Simulation summary

thiospinel V<sub>2</sub>CuS<sub>4</sub>
functional: r2SCAN+D3
magnetic moment per atom: 0.4 Bohr magnetons per atom

C15 Al<sub>2</sub>La
functional: optB88-vdW
formation energy per atom: -0.5 eV/atom
observed: formation enthalpy -150.62 kJ/mol (298 K)